Crystal; Symmetry; System; Theory; Remark; Result
Al1 As1 Ga1 P1; Cm, no. 8; (010) slab, 17.7 Å film; PBE; -; VBM depth below vacuum 5.28 eV
Ga2 Se1 Te1; P6₃mc, no. 186; V_Te⁰ defect, 32-atom cell, from the pure elements; LDA; doubtful: it includes the strain energy of another functional's geometry; formation enthalpy 2.41 eV
S1 Se1 Zn2; P6₃mc, no. 186; (10-10) slab, 13.4 Å film; PBE0@PBE; -; computed min. direct gap 3.399 eV
Al3 Co1 Cu1 Ru1; Amm2, no. 38; (010) slab, 4.1 Å film; PBEsol; doubtful: it includes the strain energy of another functional's geometry; γ_surf 2.10 J/m²
Cu1 In1 S2; P6₃/mmc, no. 194; Ge_In defect, 1 in 8; PBEsol; -; "lattice constant a 3.839 Å; unit-cell edge length c 13.91 Å; doped-site bond distance d_avg, averaged over the 6 nearest neighbours 2.557 Å; relative change in mean atomic volume -1.139 %"
monoclinic InSe; -; -; MACE-MPA-0+D3(BJ) (machine-learned potential); -; cell volume per atom 26.4 Å^3/atom
MgSe2; P63/mmc; Br substituting for Se, 1 in 16; r2SCAN; -; "lattice constant a 4.157 Å; unit-cell edge length c 10.03 Å; mean separation between the doped site and its nearest neighbour (NN) 2.711 Å; relative change in mean atomic volume 1.291 %"
Ge1 N4 Si1 Sn1; I2₁2₁2₁, no. 24; Ce_Sn defect, 1 in 4; LAK; -; "computed largest Eg near the Fermi energy 1.733 eV; computed energy of the lowest unoccupied state relative to the highest occupied state 1.733 eV"